First-principles data

amorphous HfO2 film surface with an areal OH density of 6.7/nm², reaction O-H* + ZrCl4 → O-ZrCl3* + HCl at a full inhibitor layer of aniline (bound by aniline + OH* → C6H6N* + H2O; 4.2 per nm²), less one molecule per cell,, 1.19 nm² of surface per supercell by optB88-vdW//r2SCAN+rVV10 (remark: not checked against measurements; one patch of a glass that a learned potential made) → transition-state energy (relative to the separated reactants) -0.52 eV, activation barrier (from the adsorbed state) 1.14 eV, shift of the transition-state energy by the inhibitor (inhibited less uninhibited surface, each at its best site) 0.95 eV, reaction energy (from the separated reactants to the adsorbed products) -0.72 eV, reaction energy (from the separated reactants to the separated products) -0.90 eV
bare Pnma-NiSi(010) (b < a, c), reaction HfCp(NMe2)3 → C11H22HfN3* + H* (by C-H scission; HfCp(NMe2)3 = (cyclopentadienyl)tris(dimethylamido)hafnium), supercell area 1.13 nm², p_gas = 10 Pa by transition-state theory on optB88-vdW//r2SCAN+rVV10 (remark: r2SCAN+rVV10 missed its lab check on sticking probabilities; assumes that the H is carried off; crowded by its periodic images; the slab has a lower form) → log10 of the net rate per site in s⁻¹, ignoring competing reactions (150 °C) -4.1, log10 of the net rate per site in s⁻¹, ignoring competing reactions (250 °C) -2.3, log10 of the net rate per site in s⁻¹, ignoring competing reactions (350 °C) -3.0, log10 of the net rate per site in s⁻¹, ignoring competing reactions (450 °C) -3.6
bare ruthenium(0001), reaction Co(CO)3(NO) → Co(CO)2(NO)* + CO*, supercell area 1.01 nm², p_gas = 10 Pa by transition-state theory on rev-vdW-DF2//r2SCAN+rVV10 (remark: this method missed its lab check on sticking probabilities; the product can fall back, so it assumes a further step that takes 1 s; the saddle may be that of another motion) → log10 of the net rate per site in s⁻¹, ignoring competing reactions (150 °C) 2.2, log10 of the net rate per site in s⁻¹, ignoring competing reactions (250 °C) 2.0, log10 of the net rate per site in s⁻¹, ignoring competing reactions (350 °C) 1.9, log10 of the net rate per site in s⁻¹, ignoring competing reactions (450 °C) 1.8
bare W(110), reaction Hf(NMe2)4 → C8H23HfN4* + H* (by C-H scission; Hf(NMe2)4 = tetrakis(dimethylamido)hafnium) at a full inhibitor layer of pinacolborane (bound by HBpin → BC6H12O2* + ½ H2; 2.7 per nm²), 1.48 nm² cell, gas at 10 Pa by transition-state theory on r2SCAN+rVV10 (remark: not checked against measurements; a product has no bond to the surface, and might desorb; assumes that the H is carried off; with estimated vibrations) → log10 of the net rate per site in s⁻¹, ignoring competing reactions (150 °C) -23.8, log10 of the net rate per site in s⁻¹, ignoring competing reactions (250 °C) -20.5, log10 of the net rate per site in s⁻¹, ignoring competing reactions (350 °C) -18.3
bare copper(111), reaction Ru(chd)(CO)3 → Ru(chd)(CO)2* + CO* (Ru(chd)(CO)3 = tricarbonyl(1,3-cyclohexadiene)ruthenium) at a full inhibitor layer of pyridine (bound by pyridine → C5H4N* + ½ H2; 4.7 per nm²), less one molecule per cell,, 1.48 nm² of surface per supercell by r2SCAN+rVV10 (remark: an unconfirmed saddle; the inhibitors move aside, over an unknown barrier) → reacting Ru-C distance at the transition state 3.01 Å, reacting Ru-Cu distance at the transition state 2.75 Å, reacting C-Cu distance at the transition state 1.85 Å
amorphous SiO2 with 4.1 OH per nm², MoO2Cl2 adsorbed on a full inhibitor layer of benzoic acid (bound by PhCOOH + OH* → C7H5O2* + H2O; 3.4 per nm²), less one molecule per cell,, 1.45 nm² cell by transition-state theory on r2SCAN+rVV10 (remark: not checked against measurements; one patch of a glass that a learned potential made; the slab has a lower form; with estimated vibrations) → Arrhenius activation energy of molecular desorption (400 °C) 0.92 eV
bare CoSi2(111), ending in a Si-Co-Si trilayer, tetrakis(dimethylamido)hafnium adsorbed on a full inhibitor layer of butanethiol (bound by BuSH → C4H9S* + H*; 3.6 per nm²), less one molecule per cell,, 1.10 nm² cell by rev-vdW-DF2//r2SCAN+rVV10 (remark: not checked against measurements) → molecular adsorption energy (negative if bound) -0.99 eV
amorphous Ta2O5 film surface with an areal OH density of 4.7/nm², reaction Ru(tmm)(CO)3 → Ru(tmm)(CO)2* + CO (Ru(tmm)(CO)3 = tricarbonyl(trimethylenemethane)ruthenium) at a full inhibitor layer of butylphosphonic acid (bound by BuPO3H2 + OH* → PC4H10O3* + H2O; 4.7 per nm²), supercell area 1.27 nm², p_gas = 10 Pa by transition-state theory on rev-vdW-DF2//r2SCAN+rVV10 (remark: not checked against measurements; a structure isn't fully relaxed; from a constrained structure, not a true saddle; one patch of a glass that a learned potential made; other bonds change too; the inhibitors move aside, over an unknown barrier; the slab has a lower form; with estimated vibrations) → log10 of the rate constant of the reaction from the adsorbed state in s⁻¹ (250 °C) -82.8